First-principles data

1. gallium arsenide (GaAs), nitrogen–gallium defect pair (N_As–Ga_As), charge +1, spin 1/2, about C1 symmetry, nucleus: As with 4 Ga at 2.44 to 2.54 Å, 3.83 Å from the atom with the most spin: r2SCAN on HSE06 geometries (remark: the isotropic part lacks core polarization; in a test radical the isotropic part was over 25% off the all-electron value) A_iso(⁷⁵As) 53.5 MHz, ⁷⁵As anisotropic hyperfine constant b (A∥ = a + 2b) 20.6 MHz